Simulation summary

Within HSE06 on r2SCAN geometries, a Zn atom (bonded to 5 O; to 6 O without the defect; 3.86 Å from the defect) at an O vacancy (charge +2; the missing O was bonded to 2 Ga and 2 Zn; nearest metals Ga at 2.1 Å, Ga at 2.3 Å, Zn at 2.4 Å, Zn at 2.7 Å and Ga at 3.6 Å) in gallium zinc oxide (amorphous, 2 Ga per 1 Zn) (remark: such values missed their lab check; a learned potential made the glass) is found to have a quadrupole coupling C_Q of ⁶⁷Zn of 20.9 MHz.

An In atom (with a share of the trapped electrons; neighbours O at 2.07, 2.26, 2.37 and 2.56 Å; nearest metal In at 2.82 Å; 3.34 Å from the defect) at interstitial H (charge -1; as a hydroxyl; nearest metals In at 2.6 Å, Ga at 2.7 Å, In at 2.8 Å, Ga at 2.8 Å and In at 2.8 Å) in amorphous multicomponent oxide with In, Ga and Zn cations in a mole ratio of 2:2:1 was studied in DFT (r2SCAN) (remark: not checked against measurements; a learned potential made the glass; metals trap two of the electrons, and in HSE06 such forms are almost never as stable as charge +1; includes a lasting rearrangement of the glass; without the cell's charged background, about 0.2 eV higher per unit of positive charge; with the core hole its sign may differ), where its initial-state In 1s binding-energy shift (relative to its element's mean in the defect-free film) equals 0.13 eV and its initial-state In 1s binding-energy shift (relative to the same atom without the defect) equals 0.39 eV.

Within r2SCAN+rVV10, the band of the twist of SiH2 bonded to two Si (mixed with the wag of SiH2 bonded to two Si; rock of SiH3 bonded to Si; one mode per cell) at the reacting site after the step Si2H6(g) → Si2H5* + H* (at the two atoms of one dimer (bare Si and bare Si)) on clean Si0.5Ge0.5(001) with the 2×1 reconstruction (A_cell = 2.5 nm²) (remark: the product may have lower forms) is found to have a share of the named motion in the band of 43 %.

Within DFT (r2SCAN), an O atom (bonded to 3 Ga; 2.73 Å from the defect) at an O vacancy (charge +2; the missing O was bonded to 1 In and 3 Ga; nearest metals Ga at 2.2 Å, Ga at 2.3 Å, Ga at 2.3 Å, In at 2.7 Å and Ga at 3.0 Å) in indium gallium oxide (amorphous, 1 In per 1 Ga) (remark: not checked against measurements; a learned potential made the glass; without the cell's charged background, about 0.2 eV higher per unit of positive charge; with the core hole its sign may differ) is found to have an initial-state O 1s binding-energy shift (relative to its element's mean in the defect-free film) of 1.18 eV and an initial-state O 1s binding-energy shift (relative to the same atom without the defect) of 0.65 eV.

the reaction HfHNCl* → HfHCl* + N* on Hf/N-terminated HfN(100) was studied in harmonic transition-state theory on RPBE//rev-vdW-DF2, where its log10 of the forward rate constant in s⁻¹ (200 °C) equals -20.4, its log10 of the forward rate constant in s⁻¹ (300 °C) equals -14.6, its log10 of the forward rate constant in s⁻¹ (400 °C) equals -10.5 and its log10 of the backward rate constant in s⁻¹ (300 °C, per site at unit coverages) equals 7.6.

Ge on Y's site next to Zr on Y's site in cubic Y2O3 in Ia-3 (charge 0, on the Y site with 6 O at 2.28 Å and the Y site with 6 O at 2.25 to 2.33 Å, atom: Zr with 6 O at 2.00 to 2.30 Å, part of the defect) was studied in PBEsol ΔSCF on r2SCAN geometries (remark: such values missed their lab check, which had only other elements), where its core-level Zr 3d binding-energy shift (relative to Zr on Y's site at charge +1) equals -0.66 eV.

Within PBEsol ΔSCF on r2SCAN+rVV10 geometries, a surface Ti atom (bonded to 5 N, and to C of the adsorbate; 0.1 Å above the adsorbate-free surface's top heavy atom) beside the adsorbed product of the step GaEt3 → GaEt2* + Et* on clean (100)-oriented TiN surface (surface coverage 0.86 nm⁻²) (remark: its lab check passed, but had no case like this; its calibration, in a metal, may not carry over; the product may have lower forms) is found to have a core-level Ti 2p3/2 binding energy (from the Fermi level, calibrated to one measured line) of 454.98 eV.

Within hybrid DFT (HSE06), C at the O position (C_O) in orthorhombic HfO2 in Pca21 (on O bonded to 4 Hf at 2.18 Å on average, magnetization 0 μB per cell at charge +2 and 1 μB per cell at charge +1, not the lowest-energy form at charge +1) (remark: it has rearranged away from the named sites; from an extrapolated curve; such barriers missed their lab check, and real ones can be far lower) is found to have a classical capture barrier from the configuration-coordinate curves (electron capture at charge +2) of 0.06 eV.

Within DFT (r2SCAN), substitutional In on an Si site near the amorphous SiO2/amorphous InGaZnO4 interface (2.1 Å from interface 2 in a-SiO2, coordinated by 4 O) (remark: one site in one model; includes a wider rearrangement of the stack; involves a charge at which the stack's own anions bond to each other; not converged with the cell's size; the same calculation in HSE06 missed its lab check) is found to have an effective correlation energy U (charge 0) of -0.28 eV.

the surface reaction SiH2Br2* → SiHBr2* + H* over ZrSi2(021), Si-terminated, axes c < a < b was studied in harmonic transition-state theory on RPBE//rev-vdW-DF2 (remark: the reactant is unbound in this method, so this means little), where its log10 of the forward rate constant in s⁻¹ (200 °C) equals 10.9, its log10 of the forward rate constant in s⁻¹ (300 °C) equals 11.2 and its log10 of the forward rate constant in s⁻¹ (400 °C) equals 11.5.

A Ge atom (bonded to 1 F at 1.73 Å, 2 O at 1.75 Å and 1 Ge at 2.43 Å; bonded to the added F; 0.9 Å into the amorphous GeO2 from the interface) at a Ge dangling bond (backed by two O and one Ge) with added F (charge 0; 1.7 Å into the amorphous GeO2 from the interface) in a stack of GeO2/Ge(001) (model 2) was studied in r2SCAN ΔSCF on HSE06 geometries (remark: atoms' shifts narrowly missed their lab check; one small model of the interface), where its core-level Ge 2p binding-energy shift (relative to the same atom without the defect) equals 0.39 eV.

An O atom (bonded to 1 In and 2 Zn; to 1 In, 1 Ga and 2 Zn without the defect; 1.75 Å from the defect) at an O vacancy (charge +2; the missing O was bonded to 1 In, 1 Ga and 1 Zn; nearest metals Ga at 1.8 Å, Zn at 2.1 Å, In at 2.4 Å, Zn at 3.3 Å and In at 3.4 Å) in amorphous multicomponent oxide with In, Ga and Zn cations in a mole ratio of 5:1:3 was studied in DFT (r2SCAN) (remark: not checked against measurements; a learned potential made the glass; without the cell's charged background, about 0.2 eV higher per unit of positive charge; with the core hole its sign may differ), where its initial-state O 1s binding-energy shift (relative to its element's mean in the defect-free film) equals -0.16 eV and its initial-state O 1s binding-energy shift (relative to the same atom without the defect) equals 0.03 eV.

Within hybrid DFT (HSE06), F at the O position complexed with F at the O position (F_O–F_O) in HfZrO4 in Pc (polar orthorhombic phase, Hf and Zr in alternate (001) planes, charge +1, spin 1/2, on the O site with 1 Hf and 2 Zr at a mean 2.11 Å and the O site with 2 Hf and 1 Zr at a mean 2.11 Å, about C1 symmetry, nucleus: Zr with 5 O at 2.13 to 2.22 Å and 2 F at 2.18 to 2.33 Å, with the most spin) (remark: hardly checked against measurements for such a metal; this charge is never the stable one; much of the isotropic part may be the PAW potential's error; the isotropic part is numerically unsure by about 3 MHz; the orbital term is left out, and may be large; the isotropic part lacks core polarization) is found to have an isotropic ⁹¹Zr hyperfine coupling a of 94.9 MHz.

Within detailed balance with unit sticking on optB88-vdW//rev-vdW-DF2, Al(N(CH3)2)2(Me-amd) adsorbed on Al-terminated NiAl(100) (Me-amd: N,N'-dimethylacetamidinate) (remark: the same calculation in rev-vdW-DF2 missed its lab check on binding energies) is found to have a log10 of the desorption rate constant in s⁻¹ (200 °C) of -20.6, a log10 of the desorption rate constant in s⁻¹ (300 °C) of -13.0 and a log10 of the desorption rate constant in s⁻¹ (400 °C) of -7.6.

The reaction TiI* + 3 F* → Ti vacancy + TiF3I(g) at a top Ti atom (originally bonded to 4 O and 2 F) on fluorinated anatase TiO2(101), with 10.3 F per nm² (A = 1.16 nm² per surface cell) was studied in RPBE//r2SCAN+rVV10 (remark: not checked against measurements), where its desorption energy of the etch product equals 1.13 eV.

Substitutional Ag complexed with a H interstitial defect (Ag_Si–H_i) in Si (charge 0, spin 1, about C3v symmetry, nucleus: Ag with 1 H at 1.96 Å and 3 Si at 2.43 to 2.44 Å, part of the defect, 2.43 Å from the atom with the most spin) was studied in hybrid DFT (HSE06) (remark: not fully relaxed), where its net spin on the atom (in its Voronoi cell) equals 0.260 electrons, its net s spin on the atom (in its PAW sphere) equals -0.007 electrons, its net p spin on the atom (in its PAW sphere) equals 0.058 electrons, its net d spin on the atom (in its PAW sphere) equals 0.032 electrons and its net f spin on the atom (in its PAW sphere) equals 0.001 electrons.

Within rev-vdW-DF2//r2SCAN+rVV10, the etch step XeF2(g) → F (on 1 Zn) + XeF (on 1 S) (XeF2 breaking its Xe-F bond) on bare zinc-blende ZnS(110) (1.22 nm² cell) (remark: not checked against measurements) is found to have an adsorption energy before reaction (negative if bound) of -0.52 eV and a reaction energy (from the separated reactants to the product) of -0.50 eV.

Within HSE06 at r2SCAN's lattice, C at the As position complexed with a H interstitial defect (C_As–H_i) in AlAs (charge 0, C3v symmetry, local vibrational mode: the highest of 9, mainly a stretch of C-H) is found to have a harmonic wavenumber (64-site cell, one k-point) of 2815 cm-1.

Within DD-r2SCAN, N on O's site next to a vacancy of In in bixbyite In2O3 in Ia-3 (on the In site with 6 O neighbours at a mean 2.19 Å, net spin 0 μB at charge +2 and 1 μB at charge +1) (remark: it has rearranged away from the named sites; one charge is never the lowest (negative U); the host also self-traps holes; such barriers missed their lab check, and real ones can be far lower) is found to have a classical capture barrier from the configuration-coordinate curves (hole capture at charge +1) of 0.24 eV.

the elementary step Ti(CH3)Cl3* → Ti(CH2)Cl3* + H* on Al3Ti(110) (Al termination) with CH3CH(CH2)CH3 pre-adsorbed at 3.6 per nm² (lateral cell area: 1.4 nm²) was studied in rev-vdW-DF2 (remark: a lower path may have been missed), where its C-H distance in the transition state (breaking bond) equals 1.67 Å, its magnitude of the transition state's imaginary frequency (rigid slab) equals 1207 cm-1, its net Bader charge on the adsorbate in the transition state equals -1.16 e and its zero-point correction to the forward barrier equals -0.20 eV.

Within hybrid DFT (HSE06), interstitial H near the interface of SiO2 on Si(110) (5.2 Å into the amorphous SiO2 from interface 2, bonded to 1 O at charge +1, bonded to 1 Si at charge -1, Fermi level at the VBM of Si, against H2 molecules) (remark: one site in one model; its depth differs with its charge; not checked against measurements) is found to have a formation energy (charge -1) of 3.04 eV.

Within r2SCAN molecular dynamics, the recoil ejection of RuH from the surface of Ru(0001), with a full layer of H in fcc hollows (kick along the outward normal to the group RuH as a whole with ligands that it shared with its neighbours, which has 9 Ru-Ru, 2 Ru-H and 2 H-Ru bonds to the surface and whose Ru lies 1.04 Å below the highest atom, 1.01 nm² cell at 0 K, one trajectory after a recoil of 8.631 eV, the departing fragment being the kicked atoms with any ligands that hung on them, less any that have broken away) is found to have a force pulling the departing fragment back (at 140.86 fs) of 1.41 eV/Å and a force pulling the departing fragment back (at 187.72 fs) of 0.68 eV/Å.

C at the N position complexed with a vacancy on the N sublattice (C_N–V_N) in β-Si3N4 (at N sites with 3 Si neighbors (average 1.73 Å) and 3 Si neighbors (average 1.74 Å), spin moment 0 μB in the 0 charge state and 1 μB in the -1 charge state) was studied in DD-r2SCAN (remark: such values missed their lab check), where its vertical emission energy if radiative (electron capture at charge 0) equals 1.21 eV, its vertical photoionization energy (electron release from charge -1) equals 4.11 eV, its vertical emission energy if radiative (hole capture at charge -1) equals 2.84 eV and its vertical photoionization energy (hole release from charge 0) equals 5.74 eV.

Bi at the Si position (Bi_Si) in sinoite (Si2N2O) (total magnetic moment 0 μB for q = +1 and 1 μB for q = 0) was studied in HISS (remark: such values missed their lab check), where its relaxation energy (charge +1, from the geometry of charge 0) equals 1.37 eV, its Huang Rhys factor (charge +1, from the geometry of charge 0) equals 52, its effective phonon energy (charge +1, along the +1/0 configuration coordinate) equals 23 meV, its relaxation energy (charge 0, from the geometry of charge +1) equals 1.37 eV, its Huang Rhys factor (charge 0, from the geometry of charge +1) equals 46 and its effective phonon energy (charge 0, along the +1/0 configuration coordinate) equals 25 meV.

Within DFT (r2SCAN), a Zn atom (bonded to 4 O and 1 H; to 5 O without the defect; 1.68 Å from the defect) at interstitial H (charge -1; as H on metal; nearest metals Zn at 1.7 Å, Zn at 1.7 Å, In at 3.2 Å, In at 3.2 Å and Zn at 3.5 Å) in amorphous multicomponent oxide with In, Ga and Zn cations in a mole ratio of 2:1:2 (remark: such values missed their lab check; a learned potential made the glass; usually not the lowest form at this charge) is found to have a quadrupole coupling C_Q of ⁶⁷Zn of -17.6 MHz and a field-gradient asymmetry η of 0.19.

an Ga atom occupying an Ru site in amorphous Ru46W28N26 (arithmetic mean over sites) was studied in DFT (r2SCAN) (remark: not checked against measurements; a learned potential made the glass; only 1 site gave a value; sites were chosen for an easy hop of the host's atom), where its barrier to hop into a neighbouring Ru vacancy equals 0.21 eV and its activation energy of the vacancy hop relative to Ru's own (barrier difference less binding) equals -0.64 eV.

Sb on Sn's site next to a vacancy of Sn in rutile SnO2 in P42/mnm (charge -2, spin 1/2, about C1 symmetry, nucleus: O with 3 Sn at 2.07 to 2.09 Å, 2.62 Å from the atom with the most spin) was studied in hybrid DFT (HSE06) (remark: not fully relaxed), where its isotropic ¹⁷O hyperfine coupling a equals -13.1 MHz, its axial ¹⁷O hyperfine coupling b (A∥ = a + 2b) equals -12.0 MHz, its quadrupole coupling eQVzz/h of ¹⁷O equals 5.82 MHz, its field-gradient asymmetry η equals 0.08, its net spin on the atom (in its Voronoi cell) equals 0.064 electrons and its net s spin on the atom (in its PAW sphere) equals 0.002 electrons.

the reaction MoBr4* + SiCl3* → MoBr3* + SiBrCl3* on hexagonal MoSi2(10-11) with Si termination was studied in optB88-vdW//rev-vdW-DF2 (remark: the same calculation in rev-vdW-DF2 missed its lab check; the surface itself rearranges), where its activation barrier from the separately adsorbed reactants equals 1.71 eV.

Within HISS, oxygen occupying an arsenic lattice site near the interface of Al2O3 on As-terminated In0.5Ga0.5As(001) (7.3 Å into the In0.5Ga0.5As from interface 1, the upper As-terminated (001) face of In0.5Ga0.5As against Al2O3, site bonded to 2 Ga + 2 In) (remark: one site in one model; the same calculation in HSE06 missed its lab check) is found to have an effective correlation energy U (charge 0) of -0.47 eV.

Within HSE06 on r2SCAN geometries, Lomer edge dislocation with an He interstitial in cubic C in Fd-3m (Burgers vector 1/2⟨110⟩, line along ⟨110⟩, glide plane (001), core structure: 5/7 ring, one defect per 10.1 Å of line) (remark: the same calculation in r2SCAN missed its lab check in Si; the crystal between the cell's cores is strongly sheared) is found to have a binding energy to the dislocation (positive if they attract, charge 0) of 3.42 eV.

Within RPBE, the Mn_Si substitutional defect at the (101) twin boundary in MnP-type NiSi (1 solute atom per 1.01 nm²) (remark: not checked against measurements) is found to have a segregation energy from a substitutional site in bulk NiSi (negative if bound) (most stable site) of -0.36 eV.

Within HSE06 on r2SCAN geometries, an O atom (bonded to 2 Ga and 1 Zn; 3.94 Å from the defect) at interstitial H (charge +1; as a hydroxyl; nearest metals Zn at 2.2 Å, Ga at 2.3 Å, Zn at 2.4 Å, Zn at 2.6 Å and Ga at 2.6 Å) in gallium zinc oxide (amorphous, 1 Ga per 1 Zn) (remark: such values missed their lab check; a learned potential made the glass) is found to have a quadrupole coupling C_Q of ¹⁷O of 4.82 MHz.